First-principles data

At the RS-DDH level, ordered AlAs0.25Sb0.75 (#115) shows a computed electronic band gap of 1.40 eV.
At the PBEsol level, Ti6AgSb2 (#189) shows a V/N of 17.9 Å³ per atom.
At the EAM (force field) level, TiFeCo3Au (R3m) shows a G_VRH of 65.77 GPa, an E_VRH of 175.5 GPa, a Γ-point frequency of the computational cell's topmost phonon branch of 413.5 cm^-1, an enthalpy of mixing ΔH_mix from the F-43m end members TiCo4Au and TiFe4Au of -5.439 meV per atom, a Poisson's ratio (Voigt–Reuss–Hill average) of 0.334 and a polycrystalline longitudinal sound velocity of 5.136 km s⁻¹.
According to PBEsol, Al7P6Sb (#160) has an average DOS within approximately ±0.4 eV of the Fermi level of 0.060 states/eV per atom.
At the PET-MAD-S 1.6 (machine-learned potential) level, ordered Rb2S0.5Se0.5 (#123) shows a bulk modulus B of 16 GPa.
At the r2SCAN-L level, Zr2CuSb3 (#115) shows an average DOS within approximately ±0.2 eV of the Fermi level of 0.529 states/eV per atom.
At the r2SCAN-L level, CsKLi2Te2 (P-3m1) (remark: doubtful: the cell isn't fully relaxed) shows an enthalpy of formation of -1.16 eV/atom.
According to PBEsol, TiSiO4 (#13) (remark: doubtful) has a mh* (harmonic average over directions) of 1.619 mₑ.